Calculated properties

Q: What does rev-vdW-DF2 give for CH3CH2I* dissociation to CH3CHI* + H* on CH2CHCH2/Rh(111) with 3.0 CH2CHCH2 species/nm² (supercell area of 1.01 nm²) (remark: not checked against measurements; the layer rearranges into a higher form than its reference, and a lower one may exist; an adsorbed state may be short-lived)?
A: The reaction energy for separately adsorbed reactants and products is 0.28 eV.